Simulation summary

amorphous InGaZnO4 generated with a cooling rate of 3 K/ps, In atom (with a share of the trapped electrons; neighbours O at 2.19, 2.31, 2.32 and 2.33 Å; nearest metal In at 2.95 Å; 4.58 Å from the defect) at interstitial H (charge -1; as a hydroxyl; nearest metals In at 2.5 Å, Zn at 2.6 Å, In at 2.6 Å, Ga at 2.8 Å and Zn at 2.8 Å) / LAK on r2SCAN geometries (remark: such values missed their lab check, which had only other elements; a learned potential made the glass; it may ionize in a larger cell; metals trap two of the electrons, and in HSE06 such forms are almost never as stable as charge +1; the sign means little, as η is near 1) / QCC C_Q for In-115: 335 MHz / quadrupole asymmetry parameter η: 0.96
dissociative electron ionisation of an isolated InF molecule (products: In, F⁺, 2 e⁻) / PBE0-D3(BJ)//ωB97X-D3(BJ) (remark: not checked against measurements) / 0 K thermochemical threshold energy: 22.65 eV
intermediate formed when MoOF4 undergoes gas-phase ligand exchange with AlCl3 to yield MoOClF3 and AlCl2F, spin multiplicity 1, containing both the breaking and the forming bonds / r2SCAN-D4//ωB97X-D3(BJ) (remark: not checked against measurements) / enthalpy change from the free reactants at 298 K: -105.1 kJ mol⁻¹
hydrogenated silicon nitride glass (SiN:H, H atomic fraction 20%) represented by Si44N62H26, reaction Si-H + HF → Si-F + H2 of one molecule with one Si-H bond, at one 1.47 Å bond picked as typical, with the attacked Si bonded to H at 1.47, N at 1.72, N at 1.75 and N at 1.85 Å, and the leaving H to 1 Si, in the product / r2SCAN+rVV10 (remark: the glass is a bond-switching model) / net Bader charge of the silicon atom under attack: 3.12 e / Bader charge q of the F from the incoming molecule: -0.87 e
Al(CH2CHCH2)(N(CH3)2)2 adsorbed on Al/Ir-terminated IrAl(110) / optB88-vdW//rev-vdW-DF2 (remark: the same calculation in rev-vdW-DF2 missed its lab check on binding energies) / adsorption Gibbs free energy ΔG_ads(T, p) at T = 200 °C and p = 10 Pa, harmonic approximation: -1.88 eV / adsorption Gibbs free energy ΔG_ads(T, p) at T = 300 °C and p = 10 Pa, harmonic approximation: -1.52 eV / adsorption Gibbs free energy ΔG_ads(T, p) at T = 400 °C and p = 10 Pa, harmonic approximation: -1.16 eV
gaseous MoCpCl2, name: dichloro(cyclopentadienyl)molybdenum / ωB97M-V//ωB97X-D3(BJ) (remark: the doublet is spin-contaminated, so the true gap may differ much) / doublet-state electronic energy with respect to the quartet state: 0.21 eV
gallium mononitride, Mo_Ga, q = +3 / r2SCAN meta-GGA (remark: such values missed their lab check) / mean N 1s BE shift vs. defect-free bulk in the initial-state approximation (3 atoms 1.9 Å from the defect centre, lower-valued of 2 groups at this distance): 2.28 eV / initial-state N 1s core-level binding energy shift relative to the pristine crystal for an atom 1.9 Å from the defect center (higher value of 2 inequivalent site types at that distance): 2.38 eV / N 1s binding energy shift relative to defect-free bulk in the initial-state approximation (single atom 3.2 Å from the defect centre): 1.26 eV
amorphous multicomponent oxide with In, Ga and Zn cations in a mole ratio of 3:1:1, O atom (neighbours Ga at 1.88 Å (which has 4 O), Zn at 2.17 Å (4 O), In at 2.20 Å (6 O), In at 2.23 Å (5 O); 2.69 Å from the defect) at an O vacancy (charge +2; the missing O was bonded to 3 In and 1 Ga; nearest metals Ga at 2.1 Å, In at 2.5 Å, In at 2.5 Å, In at 2.7 Å and In at 3.3 Å), broadening of 1 eV, energy axis shifted so the ZnO peak matches experiment / LAK with a full core hole on r2SCAN geometries (remark: such values missed their lab check; a learned potential made the glass) / oxygen K-edge photoabsorption onset (defined by σ reaching 0.25 Mb): 531.53 eV / O K-edge XAS centroid (528–548 eV): 538.35 eV / O K-edge XANES peak energy (peak 1 of 3): 534.5 eV / hν at the 2nd of 3 O K-edge absorption maxima: 538.9 eV / O K-edge photoabsorption peak location (no. 3 of 3): 544.0 eV